| Formula | Symmetry | System | Theory | Largest displacement magnitude among host-lattice atoms [angstrom] |
|---|---|---|---|---|
| LiRhSe₂ | P3̄m1 | neutral interstitial argon atom, simulation box of 36 atoms | r2SCAN meta-GGA | 0.549 |